DFT results

a-Al2O3 on a-InGaZnO4, O atom (bonded to 1 Zn at 1.95 Å, 1 Ga at 1.97 Å and 1 In at 2.21 Å; 2.9 Å from the defect's centre; 5.4 Å into the amorphous InGaZnO4 from the interface) at interstitial O (charge -2; 6.4 Å into the amorphous InGaZnO4 from the interface) in a stack by HSE06 ΔSCF (remark: atoms' shifts narrowly missed their lab check; one small model of the interface; includes a wider rearrangement of the stack) => core-level O 1s binding-energy shift (relative to the same atom without the defect) -0.87 eV
orthorhombic Hf0.5Zr0.5O2 between W(001) electrodes with 6.0 more O per nm², O atom (bonded to 2 Hf at 2.12 to 2.23 Å and 2 Zr at 2.20 to 2.33 Å; 3.2 Å from the defect's centre; 4.0 Å into the orthorhombic Hf0.5Zr0.5O2 from the electrode's outer plane that the polarization points towards) at interstitial O (1.9 Å into the orthorhombic Hf0.5Zr0.5O2 from the electrode's outer plane that the polarization points towards) in a stack by LAK ΔSCF on r2SCAN geometries (remark: atoms' shifts narrowly missed their lab check; one small model of the interface; the stack has a lower, rebuilt form; includes a wider rearrangement of the stack; the shift's zero is unsure by a few tenths of an eV) => core-level O 1s binding-energy shift (relative to the mean line 3 to 5.5 Å from the metal in the orthorhombic Hf0.5Zr0.5O2 without the defect) -0.09 eV
(010)-oriented monoclinic HfO2 between (110)-oriented tungsten electrodes with an additional 5.6 oxygen atoms per square nanometre, O atom (bonded to 2 W at 2.08 to 2.23 Å, 1 Hf at 2.17 Å and 1 La at 2.79 Å; bonded to the added La; 1.7 Å into the monoclinic HfO2(010) from the electrode's outer plane) at La on Hf's site (2.7 Å into the monoclinic HfO2(010) from the electrode's outer plane) in a stack by r2SCAN ΔSCF (remark: atoms' shifts narrowly missed their lab check; one small model of the interface; includes a wider rearrangement of the stack; atoms move off their sites) => core-level O 1s binding-energy shift (relative to the same atom without the defect) -0.59 eV
amorphous Al2O3 sandwiched between TaN(001) electrodes, O atom (bonded to 3 Al at 1.74 to 1.79 Å; 4.7 Å into the amorphous Al2O3 from the electrode's outer plane) in a stack by LAK ΔSCF on r2SCAN geometries (remark: atoms' shifts narrowly missed their lab check; one small model of the interface; the stack has a lower, rebuilt form; the shift's zero is unsure by a few tenths of an eV) => core-level O 1s binding-energy shift (relative to the mean line 3 to 5.5 Å from the metal in the amorphous Al2O3) 0.37 eV
amorphous 2:3:1 indium-gallium-zinc oxide, O atom (neighbours Ga at 1.81 Å (which has 3 O), Zn at 1.95 Å (4 O), In at 2.14 Å (5 O); 1.96 Å from the defect) at an O vacancy holding one H (charge +1; as H on metal; the missing O was bonded to 1 In, 2 Ga and 1 Zn; nearest metals Ga at 1.8 Å, Zn at 2.2 Å, In at 2.4 Å, Ga at 3.1 Å and Zn at 3.5 Å) by HSE06 ΔSCF on r2SCAN geometries (remark: not checked against measurements; a learned potential made the glass; includes a lasting rearrangement of the glass; without the cell's charged background, about 0.2 eV higher per unit of positive charge) => core-level O 1s binding-energy shift (relative to its element's mean in the defect-free film) -0.23 eV
a-Al2O3 on a-InGa3Zn2O8, O atom (bonded to 2 Ga at 1.85 to 1.89 Å and 1 Zn at 2.05 Å; 4.7 Å from the defect's centre; 1.0 Å into the amorphous InGa3Zn2O8 from the interface) at N on O's site with added H (charge 0; 1.0 Å into the amorphous InGa3Zn2O8 from the interface) in a stack by r2SCAN ΔSCF on HSE06 geometries (remark: atoms' shifts narrowly missed their lab check; one small model of the interface) => core-level O 1s binding-energy shift (relative to the mean line inside the amorphous InGa3Zn2O8 without the defect) -0.17 eV
amorphous Al2O3 on amorphous InGaZn4O7, O atom (bonded to 1 W at 1.81 Å and 1 Zn at 1.98 Å with an angle of 145°; bonded to the added W; 1.4 Å into the amorphous InGaZn4O7 from the interface) at W on Zn's site with added H (charge +5; 1.9 Å into the amorphous InGaZn4O7 from the interface) in a stack by PBEsol ΔSCF on HSE06 geometries (remark: atoms' shifts narrowly missed their lab check; one small model of the interface; includes a wider rearrangement of the stack; an unsure alignment) => core-level O 1s binding-energy shift (relative to the mean line inside the amorphous InGaZn4O7 without the defect) 1.02 eV, initial-state part of the O 1s shift (relative to the mean line inside the amorphous InGaZn4O7 without the defect) 1.07 eV, final-state (screening) part of the O 1s shift (relative to the mean line inside the amorphous InGaZn4O7 without the defect) -0.05 eV
ZrO2/SiO2/(001) Si heterostructure, O atom (bonded to 2 Si at 1.65 to 1.66 Å with an angle of 140°; 2.6 Å from the defect's centre; 2.9 Å into the amorphous SiO2 from the Si/SiO2 interface at the channel's upper face) at an O vacancy (charge 0; 2.2 Å into the amorphous SiO2 from the Si/SiO2 interface at the channel's upper face) in a stack by HSE06 ΔSCF (remark: atoms' shifts narrowly missed their lab check; one small model of the interface) => core-level O 1s binding-energy shift (relative to the same atom without the defect) -0.38 eV